First-principles data

With GGA-PBEsol, we obtain for VMoN2 (space group P-6m2) (+1% biaxial strain in the (0001) plane) a DOS within ~0.2 eV of EF of 0.545 states/eV per atom, an E(ε) − E(0) of 3.946 meV atom⁻¹ and a mean in-plane stress (negative in compression) of 6.816 GPa.